Q: What does PBEsol give for MgZnSiAl2 in I4mm (+3% uniaxial strain along [110])?
A: The average volume per atom is 18 Å3/atom.